Calculated properties

Fe4CoPt3 (space group I4/mmm, #139) | HSE06 hybrid DFT (remark: doubtful: the cells may be in different spin or electronic states, so their differences needn't come from the stated change) | magnetic moment: 2.08 μB/atom
Ba2PdAg3Bi4 (space group P-4m2, #115), Mg_Ag center (4-fold site), doped with 16.7% magnesium | DFT (PBEsol) (remark: doubtful) | density of states N(E) averaged over approximately EF ± 0.4 eV: 0.346 states/eV per atom
TiCoAl (space group I4mm, #107) | BLYP | density of states N(E) averaged over approximately EF ± 0.4 eV: 0.949 states/eV per atom
Mg3RhPt2In3 (space group P31m, #157), neutral Mg_In center, 54-atom simulation cell, with respect to the elemental phases | r2SCAN meta-GGA (remark: doubtful: it includes the strain energy of another functional's geometry) | E_f: -0.07 eV
(101)-oriented RhNi2Zn3 surface (space group P4/mmm, #123), 11.0-Å-thick slab | AM05 | density of states N(E) averaged over approximately EF ± 0.2 eV: 0.519 states/eV per atom
(100)-oriented YPt5Al2 surface (space group I4/mmm, #139), 10.2-Å-thick slab | HSE06 hybrid DFT (remark: doubtful: it includes the strain energy of another functional's geometry) | surface energy per unit area: 1.84 J/m²
Sr3ZnNb2O9 (space group P-3m1, #164) | DFT (PBEsol) | cell volume per atom: 12.8 Å^3/atom
(11-20)-oriented PbSnO3 surface (space group R-3, #148), 8.2-Å-thick slab | DFT (PBEsol) | IP: 6.23 eV
Mg2SiO4 (space group Cmc21, #36), C_O center (site 1 of 4), substituted fraction x = 1/24 | DFT (PBEsol) | substitution energy: 8.37 eV
Zr3Ti3Au2 (space group Pmm2, #25), neutral Ti_Zr center (site 1 of 2), 32-atom supercell | r2SCAN+D3(BJ)+SOC | density of states N(E) averaged over approximately EF ± 0.4 eV: 1.005 states/eV per atom
NaAgF2 (space group P63/mmc, #194), Cd_Na center, substituted fraction x = 1/8 | r2SCAN meta-GGA | reflectance (589 nm): 3.041 % | refractive index at 589 nm: 1.421 | extinction coefficient at 589 nm: 0.032 | refractive index at 193 nm: 1.552 | extinction coefficient at 193 nm: 0.576
(11-20)-oriented HgZn2S3 surface (space group R3m, #160), 3.9-Å-thick slab | HSE06 hybrid DFT | IP: 6.64 eV
Cs2H4AsPO8 (space group C2, #5) | r2SCAN meta-GGA | energy of mixing ΔE_mix (reference states: CsH2PO4 and CsH2AsO4, both in space group Fdd2): 0.854 meV/atom
(11-20)-oriented Cs4KH5 surface (space group R-3m, #166), 8.6-Å-thick slab | r2SCAN meta-GGA | surface energy per unit area: 0.22 J/m²
Ti2CoNi2Si10 (space group R-3m, #166) | DFT-LDA | density of states N(E) averaged over approximately EF ± 0.4 eV: 0.312 states/eV per atom
ZrSnSiGeO8 (space group I-4m2) | HSE06 hybrid DFT | volumetric mass density: 5.429 g/cm3 | mean NN distance: 1.755 Å | lattice parameter a: 6.627 Å | c lattice constant: 6.110 Å | average bond length from Sn to its 4 closest atoms: 2.147 Å | average bond length from Zr to its 4 closest atoms: 2.095 Å